cubic LiMgIrH₆ (P-43m) by r2SCAN -> formation energy -0.48 eV/atom
(021)-oriented orthorhombic Mg₂SiO₄ surface (Pbam) by r2SCAN -> surface energy per unit area 1.29 J/m^2
orthorhombic TaNb₇Mn₁₆Sn₈ (Pmm2) by r2SCAN -> largest site-resolved magnetic moment 3.58 μ_B, saturation magnetization 1.00 T, Fermi-level spin polarization magnitude 4 %, FM stabilisation energy against the most favourable competing order 60 meV per magnetic atom
monoclinic Y₂Mn₃P₄ (P2₁/m) by r2SCAN+rVV10 -> largest site-resolved magnetic moment 3.77 μ_B, saturation magnetization 0.00 T, FM stabilisation energy against the most favourable competing order -342 meV per magnetic atom
monoclinic Sc₂IrO₅ (P2/m) by r2SCAN -> density 6.56 g/cm3, decomposition energy (negative if stable) 83 meV atom⁻¹, cohesive energy 6.36 eV/atom, total DOS at the Fermi energy 0.16 per eV per atom
triclinic Rb₃K₁₁(Se₃)(PO₄)₄ (P1) by r2SCAN -> volume 20.1 Å3/atom
monoclinic La₃ZrN₄ (C2/m) by r2SCAN -> net magnetic moment μ 0.00 μ_B/atom
orthorhombic MgMnN₂ (Pnma) by r2SCAN -> net magnetic moment μ 0.00 μ_B/atom
SrP2O6 (P21), (100) surface by r2SCAN+rVV10 -> surface energy per unit area 0.56 J/m^2
triclinic Co₂MnSiO₆ (P-1) by r2SCAN+U -> density 4.91 g/cm3, decomposition energy (negative if stable) 42 meV atom⁻¹
RbTlI4 (Pnna) by HSE06 -> net magnetic moment μ 0.00 μ_B/atom
LiMgPdSn-type VCoRuSi by r2SCAN -> largest site-resolved magnetic moment 1.50 μ_B, saturation magnetization 0.48 T, Fermi-level spin polarization magnitude 99 %, FM stabilisation energy against the most favourable competing order 39 meV per magnetic atom
orthorhombic Lu₃Co₄Tl₃ (Cmmm) by r2SCAN -> volume 19.5 Å3/atom
orthorhombic Cu₂Be₂O₅ (Pca2₁) by r2SCAN -> largest site-resolved magnetic moment 0.47 μ_B, saturation magnetization 0.03 T, Fermi-level spin polarization magnitude 3 %
tetragonal CdIn₂SnAs₄ (I-42m) by G0W0 from HSE06 with spin-orbit coupling -> signed inversion gap at the G0W0 level (negative when bands are inverted) 0.29 eV, energy margin of the class assignment at the G0W0 level 0.29 eV, persistent inversion energy in the single-shot GW approximation 0.29 eV
monoclinic Ce₃EuErN₅ (C2/m) by r2SCAN (remark: 4f moments left out) -> largest site-resolved magnetic moment 6.45 μ_B, saturation magnetization 0.62 T, Fermi-level spin polarization magnitude 83 %, FM stabilisation energy against the most favourable competing order 5 meV per magnetic atom